DFT results

* Co1 Pt1 Sn4 [#123]: MACE-MPA-0 (machine-learned potential) G$_{Hill}$ 30.26 GPa, aggregate Young's modulus Y (VRH) 81.39 GPa, elastic tensor component C$_{11}$ 123.1 GPa, elastic tensor component C$_{12}$ 73.26 GPa, elastic tensor component C$_{13}$ 60.81 GPa, elastic tensor component C$_{33}$ 150.9 GPa
* Ca1 Mn1 O3 [#62], (010)-layered antiferromagnetic order: mBJ maximum local spin moment 2.490 μ_B [experimental value: Ca1 Mn1 O3 (orthorhombic perovskite, Pnma): ordered moment 2.75 μB (for Mn)]
* ordered Al$_{0.5}$Ga$_{0.5}$N [#123]: r2SCAN computed E$_{g}$ 1.68 eV
* ordered Ga$_{0.8}$Al$_{0.2}$P [#82]: PET-OMat-S (machine-learned potential) elastic tensor component C$_{44}$ 62.34 GPa, Poisson's ratio (Voigt–Reuss–Hill average) 0.234, empirical-model Hv 7.459 GPa, longitudinal sound speed in the polycrystalline material 6.229 km/s, shear sound speed (polycrystalline) 3.671 km/s, Debye temperature Θ$_{D}$ from the average sound velocity 439.9 K
* LaCuOSe [P4/nmm], -0.8% biaxial strain in the (001) plane: MACE-MPA-0+D3(BJ) (machine-learned potential) E(ε) − E(0) 0.944 meV per atom, average in-plane normal stress (+ tensile, − compressive) -1.100 GPa
* ordered WS$_{1.5}$Te$_{0.5}$ [#44], (010) biaxial strain, ε = +2.4%: PBE+D3(BJ) computed E$_{g}$ 0.28 eV
* Al1 In1 O3 [#155], +2.25% strain applied along the [1-100] axis: PBEsol+D3(BJ) computed E$_{g}$ 2.35 eV
* MnFe2Pd [P-6m2]: MACE-MPA-0 (machine-learned potential) (remark: without LO-TO splitting) ω$_{max}$(Γ) 216 cm⁻¹
* Ag1 I2 In1, 2D slab, uniaxially strained by -0.8% along a shortest lattice vector: PBE ionization energy 5.56 eV
* ordered Hf$_{0.5}$Zr$_{0.5}$S$_{2}$ [#2]: PET-OMat-S+D3(BJ) (machine-learned potential) formation enthalpy -1.69 eV/atom
* ordered Ga$_{0.75}$Al$_{0.25}$P [#38], (001) biaxial strain, ε = +1%: PW91 (remark: doubtful) electron effective mass 0.21 m_0
* InAgO [Cmme]: PBEsol volume per atom 17.8 Å^3/atom